Computed values

We ran r2SCAN+rVV10 on a neutral Si vacancy in Ba3SiI2 in Fddd (Si-rich) and found that its formation energy before relaxation is 1.67 eV and its total magnetic moment change ΔM is 0.0 μB.